Calculations on an O atom (bonded to 3 In and 1 Zn; 3.61 Å from the defect) at interstitial H (charge +1; as a hydroxyl; nearest metals Zn at 2.5 Å, Ga at 2.6 Å, In at 2.6 Å, Zn at 2.9 Å and In at 3.1 Å) in amorphous InGaZnO4 (cooled at 270 K/ps) with r2SCAN (remark: such values missed their lab check; a learned potential made the glass) yield a nuclear quadrupole coupling constant C_Q of ¹⁷O of 1.45 MHz and a quadrupolar asymmetry of 0.52.